| Compound | Space group | System | experiment | Theory | Remark | Result |
|---|---|---|---|---|---|---|
| HfTi3Si2C6 | P3m1, No. 156 | neutral C vacancy defect (site 4 of 6), 48-atom host supercell | - | DFT-PBEsol | - | theoretical HOMO-LUMO energy gap ΔE_HL 0.000 eV |
| cobalt | Fm-3m, No. 225 | - | saturation moment per atom = 1.7 μB (fcc, bulk phase value) | DFT (LDA) | - | magnetization M 1.6 μ_B/atom |
| YScPd intermetallic | P31m, No. 157 | neutral Sc vacancy defect, 27-atom supercell, elemental reference states | - | DFT-HSE06 | doubtful: it includes the strain energy of another functional's geometry | energy of formation 1.7 eV |
| Au2GeBi2 | P-1, No. 2 | - | - | SevenNet-l3i5 (machine-learned potential) | - | ΔE_f 0.0 eV per atom |